compound & case & theory & remark & estimated residual outward kinetic energy of H after escape, for a recoil energy of 4.112 eV [eV] & estimated residual outward kinetic energy of H after escape, for a recoil energy of 5.399 eV [eV] \\
\hline
silicon (111) terminated by hydrogen on each top silicon atom, then given 3.5 more hydrogen atoms per nm² & recoil ejection of H from the surface, H recoil perpendicular to and away from the surface, outermost site, 1 H–Si surface bond, cell area 1.15 nm², 0 K & r2SCAN molecular dynamics & not checked against measurements & 0.13 & 1.54 \\